formula; space group; system; functional; quadrupole coupling eQVzz/h of ¹⁴N [MHz]; net spin on the atom (in its Voronoi cell) [electrons]
wurtzite AlN; P63mc; Sc on Al's site next to a vacancy of Al, charge 0, spin 3/2, about Cs symmetry, nucleus: N with 3 Al at 1.88 to 1.91 Å, 3.5 Å from the atom with the most spin; r2SCAN on HSE06 geometries; 4.44; 0.697
alpha-GaN; -; beryllium replacing gallium (Be_Ga), charge 0, spin 1/2, about C3v symmetry, nucleus: N with 1 Be at 1.71 Å and 3 Ga at 1.95 to 1.97 Å, 3.31 Å from the atom with the most spin, mean of 3 alike; r2SCAN on HSE06 geometries; -0.91; 0.022